Simulation summary

| Crystal | Symmetry | Functional | Remark | Energy of formation [eV/atom] | measured |
|---|---|---|---|---|---|
| beta-YDS | - | PBE | - | -3.26 | - |
| NbS2Cl2 | C2/m | PET-MAD-S 1.6+D3(BJ) (machine-learned potential) | - | -1.32 | - |
| WHf3S5Se3 | Pm | r²SCAN | doubtful: it includes the strain energy of another functional's geometry | -1.23 | - |
| La2YScO6 | R3 | AM05 | - | -3.52 | - |
| Hf2ZrSnO8 | Pm | LAK | doubtful: it includes the strain energy of another functional's geometry | -3.36 | - |
| ordered AlP0.75As0.25 | I212121 | PBE | - | -0.60 | - |
| InGaZnO4 | R3m | PBE | - | -1.62 | - |
| D022-TiGa3 | - | LDA | doubtful: it includes the strain energy of another functional's geometry | -0.44 | - |
| ordered Mg2Si0.75Ge0.25 | Pm-3m | PBE+D3 | doubtful: it includes the strain energy of another functional's geometry | -0.21 | - |
| In2ScAlO6 | R3 | PBEsol | - | -2.47 | - |
| tetragonal LaC2 | I4/mmm | PBEsol | - | -0.14 | formation enthalpy = -17 kcal/mol, or -0.246 eV/atom (298 K) |
| delta-Ni2Al3 | P-3m1 | PBE | - | -0.62 | formation enthalpy = -0.585 eV/atom (298 K) |
| KNaTaNbO6 | Pmmm | PBE | - | -2.58 | - |
| Y2TaNbO8 | P1 | SevenNet-0 (machine-learned potential) | - | -3.11 | - |
| HfTiN2 | P-6m2 | PBEsol | - | -1.85 | - |
| zinc blende aluminium phosphide | - | SevenNet-l3i5 (machine-learned potential) | - | -0.65 | formation enthalpy = -166.5 kJ/mol, or -0.8628 eV/atom (single crystal, 298 K) |